1. InGaSTe in Pmn21, No. 31, [100] axis strained uniaxially by -3%: DFT-PBEsol (remark: doubtful) calculated band gap 0.66 eV
2. La2FeAlO6 in P4/mmm: MACE-MPA-0 (machine-learned potential) shear modulus (Hill average) 103.1 GPa, Young's modulus (Hill average) 259.4 GPa, elastic constant C11 307.0 GPa, elastic constant C12 111.7 GPa, elastic constant C13 116.7 GPa, elastic constant C33 300.2 GPa
3. B13C2 in R-3m, +1.5% biaxial strain in the (10-10) plane, other dimensions held: r²SCAN+rVV10 density of states within about 0.4 eV of the Fermi level 0.202 states/eV per atom
4. zinc-blende SiGe: DFT-PBEsol volume 21.3 Å³/atom
5. MoCrC2 (molybdenum chromium carbide) in P63/mmc, No. 194, biaxially strained by -1% in the (0001) plane: DFT-PBEsol energy relative to the unstrained cell 4.273 meV/atom, mean in-plane stress, positive in tension -7.212 GPa
6. Fe-Ni compound Fe7Ni in C2/m, No. 12, biaxially strained by +1% in the (001) plane: EAM (force field) energy relative to the unstrained cell 3.008 meV/atom, mean in-plane stress, positive in tension 4.123 GPa
7. Pb2SeTe in P3m1, No. 156: PET-OMat-S (machine-learned potential) energy of formation -0.39 eV/atom
8. L10 TiGa, [001] axis strained uniaxially by +2.4%: DFT-PBEsol (remark: without LO-TO splitting) top optical phonon 262 cm-1